DFT results

- Ti₂Cu in Fmmm: PET-MAD-S 1.6 (machine-learned potential) cell volume per atom 15 A^3/atom
- BaTiS4 in C2/c, (001) surface, 5.6 Å film: HSE calculated lowest direct bandgap 2.608 eV
- TeO2 in Fdd2, (010) surface, 10.6 Å film: GGA-PBEsol surface formation energy 0.5 J/m2
- zinc blende AlN, Li_{Al} center, 1 in 27: r²SCAN total magnetization of the cell 2 μ_B, largest single-site spin moment (m_max) 0.322 μ_B
- Ca₂Ni₄AlSi₃ in C222, Pb_{Si} center (4-fold site), 1 in 9: DFT-LDA mean density of states in a window of roughly ±0.4 eV centred on EF 0.618 states/eV per atom
- MoTe₂ in P6̄m2: HSE (remark: doubtful) hole eff. mass (directional harmonic avg.) 1.639 m₀
- β-LiSn: optB88-vdW mean density of states in a window of roughly ±0.4 eV centred on EF 0.302 states/eV per atom
- Sr2MgZn in R3m, (11-20) surface, 9.5 Å film: r2SCAN+SOC mean density of states in a window of roughly ±0.2 eV centred on EF 1.015 states/eV per atom
- Ti₂NbMo₃N₆ in R3, Zr_{Ti} center (site 1 of 2), 1 in 8: HSE mean density of states in a window of roughly ±0.4 eV centred on EF 0.276 states/eV per atom
- Cu3PSe4 in Pmn21, Te substituting for Cu (site 2 of 2), 1 in 12: GGA-PBEsol substitutional energy 1.9 eV
- MgSn3O4 in C2/m, sheet, 2 layers: rev-vdW-DF2 valence band maximum below the vacuum level 4.8 eV
- ZrV9Mo2Si4 in P1, close pair: HSE12 mean density of states in a window of roughly ±0.4 eV centred on EF 0.646 states/eV per atom
- Zr3MnAl3Si2 in P-62m, neutral Zr vacancy, 27-atom cell: HSE mean density of states in a window of roughly ±0.4 eV centred on EF 0.395 states/eV per atom, degree of spin polarisation around EF -8.22 %, total magnetization of the cell 6.38 μ_B, largest single-site spin moment (m_max) 3.458 μ_B
- HfIrCoIn in F4̄3m, (110) facet, 6.7 Å film: r²SCAN (remark: doubtful) electron work function 4.4 eV
- Ta₃Nb₃Ga₂N₂ in Cm: r2SCAN+SOC (remark: doubtful: it includes the strain energy of another functional's geometry) mixing enthalpy with respect to Cmcm Ta₃GaN and Cmcm Nb₃GaN -4.595 meV per atom
- PdCu19 in P4/mmm: MS-PBEl (remark: doubtful: it includes the strain energy of another functional's geometry) ΔHf 0.0 eV/atom